DFT results

[r2SCAN] AuCr₂HS₄ (#187): electron mass (in the ab plane) = 0.99 m_e, electron mass (along c) = 0.68 m_e